First-principles data

- one H atom on free-standing graphene with a Stone-Wales defect, where it comes down on the surface: r2SCAN+rVV10 distance from the sheet's mid-plane 1.58 Å, Bader charge of H 0.07 e, magnetic moment in the PAW sphere of H 0.02 μB, shortest distance from the guest H to the sheet's C 1.11 Å, largest displacement of an atom of the sheet 0.71 Å
- α-cristobalite SiO₂(101) slab bearing 4.9 single silanols (≡Si-OH) per square nanometer of surface, band of the C-N stretch of N bonded to C and Mo (mixed with the Mo-N stretch of N bonded to C and Mo; the higher in wavenumber of 2 such; one mode per cell) at the reacting site after the step O-H* + Mo(NtBu)2(NMe2)2 → O-Mo(NtBu)2(NMe2)* + HNMe2, cell covering 1.6 square nanometres: GGA-PBEsol (remark: not checked against measurements; the product may have lower forms) infrared intensity (per cell, field normal to the surface) 19 km/mol
- bare β-Si₃N₄ (101̄0) surface, surface N atom (bonded to 3 Si, and to B of the adsorbate; 0.4 Å above the adsorbate-free surface's top heavy atom) beside intact adsorbed BCl3, surface coverage 0.76 nm⁻²: r2SCAN ΔSCF on r2SCAN+rVV10 geometries (remark: its lab check passed, but had no case like this; at best metastable, as a reacted form is lower; a bond of the surface opens) core-level N 1s binding energy (from the vacuum level of the adsorbate-free surface, calibrated to one measured line) 405.53 eV, core-level N 1s binding-energy shift (relative to the substrate's own line) 2.02 eV, initial-state part of the N 1s shift (relative to the substrate's own line) 2.03 eV, final-state (screening) part of the N 1s shift (relative to the substrate's own line) -0.01 eV
- gamma-InSe (space group R3m), interstitial Co, in the growth that favours it most, with chemical potentials relative to the elements of 0 eV for Co: r2SCAN+rVV10 with HSE06 band edges (remark: a lower state may be missing; not checked against measurements) formation energy with Fermi level at valence band top (charge +2) 0.89 eV, formation energy with Fermi level at valence band top (charge +1) 0.91 eV, formation energy with Fermi level at valence band top (charge 0) 1.78 eV, formation energy with Fermi level at valence band top (charge -1) 3.02 eV, formation energy with Fermi level in mid gap 1.49 eV
- adsorbate-free Pt(111), reaction SiHMe3 → SiMe3* + H* (dissociative adsorption), cell cross-section 1.07 nm² parallel to the surface: r2SCAN+rVV10 (remark: its electronic state is in doubt) zero-point correction to the reaction energy (from the separated reactants to the product) -0.06 eV
- Cl occupying an interfacial Si site in the coincidence-matched Si-terminated NiSi₂(111)/Ta-terminated WC-type TaN(0001) heterostructure, substituting at the most open Si lattice site, areal density one solute per 0.88 nm², 7:12 cell matching, rotation angle 10.9°, TaN in-plane strains of -1% and -1%: r²SCAN (remark: not checked against measurements; an idealized interface, with no sites tried inside the TaN) segregation energy from a substitutional site in bulk NiSi2 (negative if bound) -0.66 eV
- unsupported (111) nanosheet comprising 6 cationic layers of orthorhombic Pca21-HfO₂, polar axis c, with 1 × (OH⁻ added on the positive face and H⁺ added on the negative face), doped with 1 Ti for Hf per 45 Å² cell, dopants in the outermost cation layer at the polarization's positive face: PBEsol on r2SCAN+rVV10 geometries (remark: not checked against measurements; sensitive to the arrangement of H) change on doping in the vacuum-level step (polarization's positive face minus polarization's negative face) 0.03 eV
- (2×1) reconstruction of clean Si(001), band of the antisymmetric Ge-H stretch of GeH2 bonded to two Ge (mixed with the antisymmetric Ge-H stretch of GeH2 bonded to Ge; one mode per cell) at the reacting site after the step Ge2H6(g) → Ge2H5* + H* (at the two atoms of one dimer (bare Si and bare Ge)), cell covering 2.4 square nanometres: rev-vdW-DF2 (remark: not checked against measurements; the product may have lower forms) infrared intensity (per cell, field normal to the surface) 56 km/mol
- AlH(CH₃)₂(ads) on (Al,Sc)-terminated Al₃Sc(111) with CH₃(ads) already present at 8.6 nm⁻², 1.16 nm² of surface per periodic cell: RPBE//rev-vdW-DF2 (remark: a rough estimate, and no saddle; the path's top lies elsewhere) energy to press the molecule through the layer, relative to the gas 1.80 eV
- AlH2(iPr-amd) adsorbed on Al-terminated Ni2Al3(10-11), iPr-amd: N,N'-diisopropylacetamidinate: rev-vdW-DF2 (remark: this method missed its lab check) adsorption energy (negative if bound) -2.14 eV, formation energy (against Al(s), CH4(g), NH3(g) and H2(g)) 4.08 eV
- Si vacancy near the Si₂N₂O/Si(001) interface, Si side of interface 1, 2.3 Å in, site bound to 4 Si: HSE (remark: one site in one model; this method missed its lab check) isotropic Si-29 hyperfine coupling of the atom with the most spin (charge state +1) -245.5 MHz
- second intermediate in the aqueous cleavage of the Si-N bond of Si(NH2)(OH)2-NHSiH3 (a cluster model of silicon nitride) by HF with H3PO4, 3 further explicit waters, etchant at 1 mol/L, its parts already together, associative path; at this point: adduct: ωB97M-V/SMD//B3LYP-D4 Si-N Wiberg bond order (bond to the leaving group) 0.44, intrinsic atomic orbital charge on the central Si 1.84 e, intrinsic atomic orbital charge on the leaving N -0.93 e
- reaction NiCp(NO)* → Ni(cyclo[CCHCHCHCH])(NO)* + H* on Al/Ni-terminated NiAl(110) precovered with 22.4 Ni per nm², 0.94 nm² of surface per periodic cell: r2SCAN+rVV10//rev-vdW-DF2 (remark: the same calculation in rev-vdW-DF2 missed its lab check on clean surfaces' barriers; the surface itself rearranges; may include the slab's own magnetism; the layer rearranges into a higher form than its reference, and a lower one may exist; it binds differently on the clean surface) energy of the transition state less that on the clean surface, both relative to the gas -1.61 eV
- BN (space group F-43m), Mg on B's site next to a vacancy of N, charge +1, spin 1/2, about C3v symmetry, nucleus: B with 4 N at 1.55 to 1.57 Å, 2.56 Å from the atom with the most spin, mean of 3 alike: DD-PBE0 on HSE06 geometries (remark: the sign means little, as η is near 1) quadrupole coupling eQVzz/h of ¹¹B -0.41 MHz
- Si-O cleavage by aqueous HF/H₃PO₄ in a Si(OSiH₃)(OH)₂-OH cluster representing SiO₂, microsolvated by 3 additional H2O, c(preassociated etchant) = 1 mol/L, associative path: ωB97M-V/SMD//B3LYP-D4 (remark: this method missed its lab check) electronic energy of the reactant complex relative to the separated reactants -43.1 kJ/mol, electronic energy of the first transition state relative to the separated reactants (Si-F forms and H transfer) -21.0 kJ/mol, electronic energy of the first intermediate relative to the separated reactants (adduct) -44.3 kJ/mol, electronic energy of the second transition state relative to the separated reactants (H transfer) -33.0 kJ/mol, electronic energy of the second intermediate relative to the separated reactants (adduct) -48.5 kJ/mol, electronic energy of the third transition state relative to the separated reactants (Si-O breaks) -36.1 kJ/mol
- the aqueous cleavage of the Si-Si bond of SiF3-SiH2OH (a cluster model of silicon) by HF, 3 further explicit waters, etchant at 1 mol/L, associative path: LC-ωPBE-D3(BJ)/SMD//B3LYP-D4 (remark: this method missed its lab check) Gibbs energy of the reactant complex relative to the separated reactants (25 °C) 22.3 kJ/mol, Gibbs energy of the first transition state relative to the separated reactants (Si-F forms, Si-O forms and H transfer, 25 °C) 53.4 kJ/mol, Gibbs energy of the intermediate relative to the separated reactants (adduct, 25 °C) 33.7 kJ/mol, Gibbs energy of the second transition state relative to the separated reactants (Si-Si breaks and 3 H transfers, 25 °C) 105.0 kJ/mol, Gibbs energy of the product complex relative to the separated reactants (25 °C) -110.9 kJ/mol